Y₃Co₂B₂N₃ (space group I4/mmm) was studied in r2SCAN meta-GGA, where its volume per atom equals 12 A^3/atom.